Simulation summary

Task: estimate the r²SCAN+rVV10 result for layered perovskite Sr2MoO4.
Answer: density of states within about 0.2 eV of the Fermi energy 0.336 states/eV per atom

Q: What does HSE06+BSE give for Zn2TeSO8 (P-4m2, tetragonal)?
A: The exciton binding energy (lowest direct state) is 2.418 eV and the lowest bright exciton energy is 3.023 eV.

Q: What does MACE-MPA-0 (machine-learned potential) give for IrCoGe2Si2 (R-3m)?
A: The Hill shear modulus is 33.99 GPa, the aggregate Young's modulus Y (VRH) is 95.25 GPa, the C11 is 198.2 GPa, the C12 is 131.0 GPa, the C13 is 145.5 GPa and the C33 is 209.8 GPa.

Q: What does GGA-PBEsol give for NaCl-type yttrium antimonide?
A: The density of states within about 0.2 eV of the Fermi energy is 0.148 states/eV per atom.